Computed values

| compound | symmetry | theory | ΔH_mix relative to KLiTe (P4/nmm) and KLiS (P4/nmm) [meV per atom] |
|---|---|---|---|
| orthorhombic K2Li2TeS | Imma | WC | 29.77 |